Calculated properties

DFT (PBEsol) gives Ag3Cs3As2 (#166) a hole effective mass (harmonic mean over directions) of 0.932 m0.
DFT (PBEsol) gives Co3Ir3W2 (#6) an average DOS within approximately ±0.2 eV of the Fermi level of 0.751 states/eV per atom, an electron spin polarization in an energy window around E_F of 5.88 % and a highest spin moment of any atom of 0.541 μB.
HISS predicts that CsCl-type RuTi has an average DOS within approximately ±0.2 eV of the Fermi level of 0.141 states/eV per atom, a G_Hill of 150.7 GPa, an E_VRH of 377.9 GPa, an elastic tensor component C11 of 527.1 GPa, an elastic tensor component C12 of 119.7 GPa and an elastic tensor component C44 of 123.0 GPa.
DFT (PBEsol) predicts that Bi2S2Te (#139) has a min. optical phonon freq. at Γ (imag. as negative) of -49.50 cm^-1.
rVV10 predicts that InPd4Sn (#65) has an average DOS within approximately ±0.2 eV of the Fermi level of 0.405 states/eV per atom.
HSE06 hybrid DFT gives BeAs2 (#15) (biaxially strained by +1.6% in the (001) plane) a theoretical lowest direct bandgap of 1.018 eV, a hole effective mass (harmonic mean over directions) of 0.216 m0, a strain energy of 4.369 meV/atom and an average in-plane stress (σ_xx + σ_yy)/2 (tensile > 0) of 2.310 GPa.
DFT (PBEsol) gives CoRhMnGe (#216) (uniaxially strained by -2% along [111]) a volume of 12.4 A^3/atom.
r2SCAN meta-GGA predicts that CdLa2BaS5 (#140) has a volume of 25.7 A^3/atom.
SevenNet-l3i5 (machine-learned potential) predicts that Co2PbF6 (#162) has a volume of 15.0 A^3/atom.
HSE06+D3 gives TiZrSe2H2Br2 (#160) (biaxially strained by -1.5% in the (0001) plane) a theoretical lowest direct bandgap of 2.190 eV, a strain energy of 5.488 meV/atom and an average in-plane stress (σ_xx + σ_yy)/2 (tensile > 0) of -3.195 GPa.
DFT-LDA predicts that C12H10Se2 (#14) has a theoretical VBM–CBM gap of 1.93 eV.
rVV10 predicts that arsenic sulfoiodide (AsSI) (#2) has a formation enthalpy of -0.41 eV atom⁻¹.